Simulation summary

AuPSn₂O₆ (space group Pmm2) by PBE (remark: doubtful) => computed smallest direct gap 0.689 eV
ZrHf₂S₃Se₃ (space group P3m1), (0001) biaxial strain, ε_∥ = +1.5%, ε_⊥ = 0 by r2SCANh => computed smallest direct gap 1.959 eV